{"formula": "wurtzite ZnO", "xc": "HSE06", "O-Zn bond length (3 nearest Zn atoms) [Å]": 1.98, "spring constant along the O–Zn axis for each of the 3 nearest Zn atoms [eV/Å²]": 5.6, "O–Zn distance (4th nearest Zn atom) [Å]": 1.99, "k_stretch(O–Zn) for the 4th nearest Zn [eV/Å²]": 5.2}